optB88-vdW//rev-vdW-DF2 run on N2 on EtCp-precovered Mo(110) (2.3 EtCp/nm²), 1.75 nm² cell (remark: the same calculation in rev-vdW-DF2 missed its lab check on clean surfaces) finished: adsorption energy (negative if bound) = -1.23 eV
RPBE//rev-vdW-DF2 run on HfF3 adsorbate on the Si termination of HfSi(210) (axis convention b < c < a) (remark: the same calculation in rev-vdW-DF2 missed its lab check) finished: adsorption energy (negative if bound) = -2.37 eV, formation energy (against Hf(s), HF(g) and H2(g)) = -5.77 eV
rev-vdW-DF2//r2SCAN+rVV10 run on ZrCl4 on a Si(100)-(2×1) slab whose dimer atoms each carry one Br, coverage 0.85 per nm², intact (remark: not checked against measurements) finished: adsorption energy (negative if bound) = -0.31 eV
RPBE-D3//r2SCAN+rVV10 run on EtOH adsorbed on bare Ge(111), with adatoms and rest atoms (2×2), coverage 0.60 per nm², intact (remark: the same calculation in r2SCAN+rVV10 missed its lab check) finished: adsorption energy (negative if bound) = -0.36 eV
r2SCAN+rVV10 run on W(CO)6 adsorbed on 4H-SiC(0001), with one H on each top Si atom, coverage 1.02 per nm², intact (remark: not checked against measurements) finished: adsorption energy (negative if bound) = -0.30 eV
rev-vdW-DF2//r2SCAN+rVV10 run on 1,1,1,5,5,5-hexafluoro-2,4-pentanedione (enol tautomer) adsorbed on bare In0.5Ga0.5As(110), coverage 0.69 per nm², intact (remark: the same calculation in r2SCAN+rVV10 missed its lab check; the alloy is an ordered stand-in) finished: adsorption energy (negative if bound) = -0.77 eV
rev-vdW-DF2 run on WF6 adsorbate on tetragonal WSi2(112) (Si termination) precovered with CH3 at 4.8 nm⁻², 1.24 nm² cell (remark: this method missed its lab check on clean surfaces) finished: adsorption energy (negative if bound) = -0.48 eV
HSE06-D3//r2SCAN+rVV10 run on OH adsorbed on hydroxylated α-Al2O3(1-102), with 4.1 terminal OH and 4.1 bridging OH per nm², coverage 0.82 per nm², intact (remark: not checked against measurements; a bond of the surface opens) finished: adsorption energy (negative if bound) = -1.75 eV